amorphous phase of In-Ga-Zn-O with 1:1:4 cation stoichiometry, H atom (neighbours Zn at 1.83 Å (which has 4 O), Zn at 2.09 Å (4 O); nearest O at 2.21 and 2.30 Å) with the most spin in its sphere at interstitial H (charge 0; as H on metal; nearest metals Zn at 1.8 Å, Zn at 2.1 Å, Ga at 2.4 Å, Zn at 2.4 Å and Zn at 2.9 Å) by DFT (r2SCAN) (remark: a learned potential made the glass; this form is never the stable one in HSE06) → isotropic ¹H hyperfine coupling 981 MHz, principal ¹H hyperfine value (smallest in size) 977 MHz, principal ¹H hyperfine value (middle in size) 983 MHz, principal ¹H hyperfine value (largest in size) 984 MHz
reaction CH* → C* + H* on Si-terminated PtSi(011) (axes b < a < c) by rev-vdW-DF2 (remark: not checked against measurements; the surface itself rearranges) → reaction energy (each species adsorbed separately) 0.71 eV
4-formula-unit SrTiO3 perovskite supercell with 1 Hf substituted for Ti, stress-free, space group P1, pseudocubic axes a ≤ b ≤ c by DFT (LDA) (remark: not checked against measurements; its symmetry isn't settled; omits the quantum motion that keeps real SrTiO3 non-polar; includes local shifts around the defects) → mean polar displacement of Ti along a 0.011 Å, mean polar displacement of Ti along b 0.015 Å, mean polar displacement of Ti along c 0.070 Å
W(NtBu)2(NMe2)2 adsorbed on bare TiN(100), coverage 0.56 per nm², intact by r2SCAN+rVV10 → deformation energy of the surface 0.78 eV, deformation energy of the adsorbate 3.17 eV, interaction energy of the deformed adsorbate and surface -7.16 eV, nonlocal dispersion term of the adsorption energy -1.42 eV